Calculated properties

r2SCAN run on tungsten substituting for hafnium near the interface of amorphous HfO2 on amorphous SiO2, at a depth of 0.3 Å in amorphous HfO2 from interface 2, 7-fold coordinated by O (remark: one site in one model; the glass itself may hold the carrier; includes a wider rearrangement of the stack; not converged with the cell's size; the same calculation in HSE06 missed its lab check) finished: (-2/-3) charge transition level above the a-HfO2 VBM = 3.59 eV
HSE06 run on interstitial O near the interface of amorphous HfO2 on amorphous Al2O3, 0.9 Å into the amorphous HfO2 from interface 1, bonded to 1 Hf + 1 O at charge +2, bonded to 2 Al + 1 Hf at charge -2 (remark: one site in one model; includes a wider rearrangement of the stack; not converged with the cell's size; its depth differs with its charge; this method missed its lab check) finished: (0/-2) charge transition level above the a-HfO2 VBM = 1.65 eV, energy from the 0/-2 transition level up to the amorphous HfO2 CBM = 3.91 eV, (0/-2) charge transition level above the a-Al2O3 VBM = 1.80 eV, energy from the 0/-2 transition level up to the amorphous Al2O3 CBM = 3.63 eV
HSE06 run on missing Si atom close to the HfO2/Si(001) heterointerface, 0.3 Å into the Si from interface 2, the lower (001) face of Si against HfO2, at a site bonded to 2 O + 2 Si (remark: one site in one model; one charge is only metastable; includes a wider rearrangement of the stack; not converged with the cell's size; this method missed its lab check) finished: (-1/-2) charge transition level above the a-HfO2 VBM = 4.17 eV, energy from the -1/-2 transition level up to the amorphous HfO2 CBM = 1.38 eV, (-2/-3) charge transition level above the Si VBM = 2.12 eV, distance of the (-2/-3) trap level below EC of Si = -1.00 eV, (-2/-3) charge transition level above the a-HfO2 VBM = 4.99 eV, energy from the -2/-3 transition level up to the amorphous HfO2 CBM = 0.56 eV